Calculated properties

We ran HSEsol on Li$_{2}$GaScO$_{4}$ (space group I$\bar{4}$) (remark: without LO-TO splitting) and found that its maximum zone-center phonon frequency (no LO-TO splitting) is 706 cm⁻¹.
When Ca4OS3 (space group Pmn21) (+2.4% shear strain between [100] and [010]) is calculated with PBE0 (remark: without LO-TO splitting), the maximum zone-center phonon frequency (no LO-TO splitting) is 379 cm⁻¹.
We ran GGA-PBEsol on PbZn$_{3}$S$_{2}$Se$_{2}$ (space group Pm) (remark: without LO-TO splitting) and found that its maximum zone-center phonon frequency (no LO-TO splitting) is 324 cm⁻¹.
When SnB$_{2}$TiSe$_{6}$ (space group R$\bar{3}$) is calculated with SevenNet-l3i5 (machine-learned potential) (remark: without LO-TO splitting), the maximum zone-center phonon frequency (no LO-TO splitting) is 701 cm⁻¹.
When Ag$_{2}$TeI$_{4}$ (space group I4/m) (+1.6% biaxial strain in the (100) plane) is calculated with GGA-PBEsol (remark: without LO-TO splitting), the maximum zone-center phonon frequency (no LO-TO splitting) is 142 cm⁻¹.
We ran rVV10 on CoTeI (space group Pmmn) (+1.6% uniaxial strain along [100]) (remark: without LO-TO splitting) and found that its maximum zone-center phonon frequency (no LO-TO splitting) is 227 cm⁻¹.
When CsRb$_{3}$I$_{8}$ (space group Cm) is calculated with GGA-PBEsol (remark: without LO-TO splitting), the maximum zone-center phonon frequency (no LO-TO splitting) is 151 cm⁻¹.
When BaLu2S4 (space group Fd-3m) is calculated with r2SCAN+D3(BJ)-ATM (remark: without LO-TO splitting), the maximum zone-center phonon frequency (no LO-TO splitting) is 337 cm⁻¹.
We ran MACE-MPA-0 (machine-learned potential) on Hf4PdZn (space group Cmmm) (remark: without LO-TO splitting) and found that its maximum zone-center phonon frequency (no LO-TO splitting) is 157 cm⁻¹.
When ScCuCoGa (space group F$\bar{4}$3m) (on the lattice of ScIrCoGa) is calculated with GGA-PBEsol (remark: without LO-TO splitting), the maximum zone-center phonon frequency (no LO-TO splitting) is 263 cm⁻¹.
We ran r2SCAN meta-GGA on HfCoZn (space group Cmcm) (remark: without LO-TO splitting) and found that its maximum zone-center phonon frequency (no LO-TO splitting) is 265 cm⁻¹.
We ran HSE06 hybrid DFT on Sr3AsIBr2 (space group P4/mmm) (remark: without LO-TO splitting) and found that its maximum zone-center phonon frequency (no LO-TO splitting) is 155 cm⁻¹.